Simulation summary

We ran HSE06 on Ag3MnSc3Se8 in R-3m, #166 and found that its theoretical band gap Eg is 0.15 eV.

We ran r2SCAN on Sc2Ag2In in P4/mbm and found that its volume-specific absorption cross-section σ_abs/V of a small sphere in H₂O (400–700 nm) is 20 μm²/μm³ and its volume-specific absorption cross-section σ_abs/V of a small sphere in H₂O (700–1350 nm) is 6.1 μm²/μm³.

When Ca3Zn7Ga4 in C2/m, #12 is calculated with r2SCAN, the mean Bader charge on calcium atoms is 1.35 e, the mean Bader charge on zinc atoms is -0.28 e and the mean Bader charge on gallium atoms is -0.53 e.

We ran r2SCAN on ScCo2Ge2 in I4/mmm, #139 and found that its imaginary part of the interband dielectric function at 0.5 eV is 57, its imaginary part of the interband dielectric function at 0.75 eV is 36, its imaginary part of the interband dielectric function at 1 eV is 29, its imaginary part of the interband dielectric function at 1.25 eV is 30, its imaginary part of the interband dielectric function at 1.5 eV is 19 and its imaginary part of the interband dielectric function at 2 eV is 11.

We ran r2SCAN on LaIr2GeP in P4/nmm and found that its single-crystal elastic constant C11 is 245 GPa, its single-crystal elastic constant C12 is 137 GPa, its single-crystal elastic constant C13 is 144 GPa, its single-crystal elastic constant C33 is 273 GPa, its single-crystal elastic constant C44 is 91.7 GPa and its single-crystal elastic constant C66 is 80.4 GPa.

When Cs3AgMg2Br8 in P-3m1, #164 is calculated with r²SCAN+rVV10, the mean Bader charge on cesium atoms is 0.86 e, the mean Bader charge on silver atoms is 0.56 e, the mean Bader charge on magnesium atoms is 1.69 e and the mean Bader charge on bromine atoms is -0.82 e.

When Ca4CuIn in C2/c, #15 is calculated with r2SCAN, the width of the hyperbolic frequency range is 0.00 eV and the avg. Im ε_inter for λ from 800 to 2500 nm is 39.

When LaZn11Al in C2/m, #12 is calculated with r2SCAN, the D(EF) is 0.22 per eV per atom.

When LaGeTe3 in P21/c, #14 is calculated with r²SCAN+rVV10, the n(Te 5s) per atom summed over filled states is 1.8, the occupied Te 5s band center relative to the valence band maximum is -10.60 eV, the n(Te 5p) per atom summed over filled states is 4.3 and the occupied Te 5p band center relative to the valence band maximum is -2.09 eV.

When Hf2Mo3B4 in Pnma is calculated with r2SCAN, the closest B–B contact distance is 1.89 Å, the distance between the nearest molybdenum and boron atoms is 2.28 Å and the distance between the nearest hafnium and boron atoms is 2.46 Å.

When Ag2AlSbTe4 in I-4, #82 is calculated with r²SCAN+rVV10, the hole effective mass in the ab plane is 0.51 m₀ and the hole effective mass along the c axis is 0.54 m₀.

We ran r2SCAN on La2IrAu in P21/m and found that its single-crystal elastic constant C46 is -2.3 GPa.

We ran HSE06 on ZnNi2O4 in I41/a and found that its theoretical direct gap Eg^dir is 2.14 eV.

We ran r2SCAN on YRhIn4 in Cmcm and found that its optical reflectivity R at 450 nm is 57 %, its optical reflectivity R at 550 nm is 59 %, its optical reflectivity R at 633 nm is 59 % and its optical reflectivity R at 650 nm is 59 %.

When Sr3NiRh2O9 in P-3m1, #164 is calculated with r²SCAN+U, the saturation magnetic polarisation Js is 0.39 T and the spin polarization P at the Fermi energy is -100 %.

We ran r²SCAN+rVV10 on Pb3Se2At2 in C2/m and found that its cell volume per atom is 36.7 A^3/atom.